## beta-Ga2O3 [C2/m], F on O's site next to a vacancy of Ga, charge -1, spin 1/2, on the Ga site with 4 O at a mean 1.84 Å and the O site with 3 Ga at a mean 1.91 Å, about Cs symmetry, nucleus: Ga with 6 O at 1.91 to 2.09 Å, 1.97 Å from the atom with the most spin, mean of 2 alike
PBEsol on HSE06 geometries results
quadrupole coupling eQVzz/h of ⁶⁹Ga: 10.9 MHz
net spin on the atom (in its Voronoi cell): -0.006 electrons